LiNa2Rh3S6 (R-3) by DFT (r2SCAN) → incompressibility 75 GPa
Cs8K2Cu2O4TeS (I4/mmm) by MACE-MPA-0+D3(BJ) (machine-learned potential) → incompressibility 23 GPa
HfScZn2 (P4/mmm) by SevenNet-l3i5 (machine-learned potential) → incompressibility 96 GPa
Si5Ge4Sn (C2) by PET-MAD-S 1.6 (machine-learned potential) → incompressibility 73 GPa
Hf2N5TiZr2 (I4mm) by PET-OMat-S (machine-learned potential) → incompressibility 246 GPa
Fe3Al5 (P4/mmm) by DFT (PBEsol) → incompressibility 162 GPa
AlAs2Ga2N (Cm) by DFT (PBEsol) → incompressibility 91 GPa
BaSe3Sr3Te (Immm) by DFT (PBEsol) → incompressibility 41 GPa
Au2Ba2GeMg2Si3 (C2) by PET-MAD-S 1.6 (machine-learned potential) → incompressibility 62 GPa
Al6AsGa2N6P (Cm) by SevenNet-l3i5 (machine-learned potential) → incompressibility 121 GPa
NbO4Ti (I41md) by DFT (PBEsol) → incompressibility 230 GPa
CoFe5Ni4 (P4/m) by MEAM (force field) (remark: doubtful: it relaxed to a cell whose proportions differ from the given one's by over 8%) → incompressibility 188 GPa
Fe3Ni4Pt4 (Immm) by SevenNet-0 (machine-learned potential) (remark: doubtful: it relaxed to a cell whose proportions differ from the given one's by over 8%) → incompressibility 159 GPa
Mo2NbSi2V3 (Pmm2) by DFT (PBEsol) → incompressibility 226 GPa
Cd3PbSe4 (I-42m) by MACE-MPA-0 (machine-learned potential) → incompressibility 34 GPa
LaN3NbZr (P21/m) by DFT (PBEsol) → incompressibility 223 GPa